Calculated properties

crystal; case; theory; remark; log10 of the unblocked reaction probability per gas-surface encounter at 300 °C (no blocking by the layer)
reaction Ir(EtCp)(chd)* → Ir(chd)* + (EtCp)* on Ir(111) precovered with 5.6 NH per nm²; 1.61 nm² cell, chd: 1,3-cyclohexadiene; harmonic transition-state theory on RPBE//rev-vdW-DF2; "counts from the reactant's rearranged layer; the top may be too high, as its layer is in a higher form than the reactant's; the search may have missed a lower arrangement of the layer; the path may rise further; only an estimate, as no saddle converged; may be too fast, as any rise to the separated fragments isn't counted"; -27.0